At the r2SCAN level, the (101) tetragonal ZrV2Ga4 surface (#139) (8.0 Å thick film) shows a mean distance to the nearest neighbour of 2.546 Å, a distance between the film's outermost nuclei of 6.508 Å and a shortest distance between two atoms of 2.369 Å.
According to r2SCAN, the (100) tetragonal ThRuSi3 surface (#107) (4.2 Å thick film) has a mean distance to the nearest neighbour of 2.532 Å, a distance between the film's outermost nuclei of 2.271 Å and a shortest distance between two atoms of 2.380 Å.
At the r2SCAN level, the (110) cubic CaYAuAg surface (#216) (5.0 Å thick film) shows a mean distance to the nearest neighbour of 2.899 Å, a distance between the film's outermost nuclei of 3.249 Å and a shortest distance between two atoms of 2.837 Å.
According to PBEsol, a (001) surface slab of Ti2Co7 (t ≈ 12 Å, outermost Co atoms replaced with Cu) has a mean distance to the nearest neighbour of 2.363 Å, a height between the outermost atoms of 9.991 Å and a distance from a replaced site to the nearest atom of the rest of the film of 2.466 Å.
At the r2SCAN level, the (100) orthorhombic YIrZn surface (#63) (6.2 Å thick film) shows a mean distance to the nearest neighbour of 2.607 Å, a distance between the film's outermost nuclei of 4.391 Å and a shortest distance between two atoms of 2.543 Å.
At the r2SCAN+D3(BJ) level, a two-dimensional structure of monoclinic NbTi2SnS8 (#5) (3-layer) shows a mean distance to the nearest neighbour of 2.409 Å, a height between the outermost atoms of 14.38 Å and a mean spacing of the layers of 5.755 Å.
According to PBEsol, the (010) orthorhombic MnIr5 surface (#65) (11.4 Å thick film) has a mean distance to the nearest neighbour of 2.601 Å, a distance between the film's outermost nuclei of 9.237 Å and a shortest distance between two atoms of 2.560 Å.
At the r2SCAN level, the (111) surface of Na (Im-3m) (19.3 Å film) shows a mean distance to the nearest neighbour of 3.583 Å, a distance between the film's outermost nuclei of 18.07 Å and a shortest distance between two atoms of 3.561 Å.
At the r2SCAN level, the (100) tetragonal Rh2Pd surface (#139) (5.4 Å thick film) shows a mean distance to the nearest neighbour of 2.590 Å, a distance between the film's outermost nuclei of 3.893 Å and a shortest distance between two atoms of 2.551 Å.
At the r2SCAN level, the (11-20) surface of TiSe (P-6m2) (10.1 Å film) shows a mean distance to the nearest neighbour of 2.558 Å, a distance between the film's outermost nuclei of 9.106 Å and a shortest distance between two atoms of 2.518 Å.
According to r2SCAN, the (110) orthorhombic HfTa3Si2 surface (#42) (8.8 Å thick film) has a mean distance to the nearest neighbour of 2.607 Å, a distance between the film's outermost nuclei of 7.166 Å and a shortest distance between two atoms of 2.536 Å.
According to r2SCAN, the (001) surface of SrCu2In5 (C2/m) (8.1 Å film) has a mean distance to the nearest neighbour of 2.703 Å, a distance between the film's outermost nuclei of 6.734 Å and a shortest distance between two atoms of 2.600 Å.
At the PBEsol level, the (101) tetragonal Hf3FeRh2 surface (#123) (11.9 Å thick film) shows a mean distance to the nearest neighbour of 2.619 Å, a distance between the film's outermost nuclei of 10.78 Å and a shortest distance between two atoms of 2.429 Å.
At the r2SCAN level, the (001) monoclinic Zr3Au2Zn4 surface (#12) (21.0 Å thick film) shows a mean distance to the nearest neighbour of 2.686 Å, a distance between the film's outermost nuclei of 19.46 Å and a shortest distance between two atoms of 2.536 Å.
At the PBEsol level, the (100) tetragonal CePd2Si2 surface (#139) (8.3 Å thick film) shows a mean distance to the nearest neighbour of 2.516 Å, a distance between the film's outermost nuclei of 6.355 Å and a shortest distance between two atoms of 2.319 Å.
According to r2SCAN, the (110) tetragonal V8Au surface (#139) (6.3 Å thick film) has a mean distance to the nearest neighbour of 2.542 Å, a distance between the film's outermost nuclei of 4.441 Å and a shortest distance between two atoms of 2.506 Å.